LiNi12O13 (C2/m) by r2SCAN+DMFT at 600 K with no U on the anions, paramagnetic, from the conductivity under 0.5 eV → DMFT plasma frequency from the optical conductivity below 0.5 eV 1.64 eV
triclinic NiCa2SbO6 (No. 2), double counting: following, bands: r2scan, kelvin: 600, wavelength: 633 by r2SCAN+DMFT at 600 K with no U on the anions, paramagnetic, from the conductivity under 0.5 eV (remark: as a metal, which may be false) → DMFT plasma frequency from the optical conductivity below 0.5 eV 0.64 eV
orthorhombic Co4CsAs4 (No. 65), double counting: fixed, bands: r2scan, kelvin: 600, wavelength: 5000 by r2SCAN+DMFT at 600 K with no U on the anions and a fixed double counting, paramagnetic, from the conductivity under 0.5 eV → DMFT plasma frequency from the optical conductivity below 0.5 eV 2.50 eV
tetragonal SnMnSr (No. 129), double counting: fixed, bands: r2scan, kelvin: 600, wavelength: 5000 by r2SCAN+DMFT at 600 K with a fixed double counting, paramagnetic, from the conductivity under 0.5 eV → DMFT plasma frequency from the optical conductivity below 0.5 eV 1.52 eV
cattierite (cobalt disulfide), double counting: fixed, bands: r2scan, kelvin: 600, wavelength: 5000 by r2SCAN+DMFT at 600 K with no U on the anions and a fixed double counting, paramagnetic, from the conductivity under 0.5 eV → DMFT plasma frequency from the optical conductivity below 0.5 eV 3.14 eV
rhombohedral NbSi2N4 (No. 160), double counting: following, bands: r2scan, kelvin: 600, wavelength: 633 by r2SCAN+DMFT at 600 K with no U on the anions, paramagnetic, from the conductivity under 0.5 eV → DMFT plasma frequency from the optical conductivity below 0.5 eV 2.00 eV
rhombohedral TiScN2 (No. 166) by r2SCAN+DMFT at 600 K with no U on the anions, paramagnetic, from the conductivity under 0.5 eV → DMFT plasma frequency from the optical conductivity below 0.5 eV 5.57 eV
rhombohedral Ti8La7O24 (No. 155), double counting: following, bands: r2scan, kelvin: 600, wavelength: 633 by r2SCAN+DMFT at 600 K with no U on the anions, paramagnetic, from the conductivity under 0.5 eV → DMFT plasma frequency from the optical conductivity below 0.5 eV 2.47 eV